DFT results

Calculations on the (100) surface of tetragonal MoB in #141 (slab thickness = 4.7 Å) with r2SCAN+SOC (remark: doubtful: it includes the strain energy of another functional's geometry) yield a surface formation energy of 3.76 J m⁻².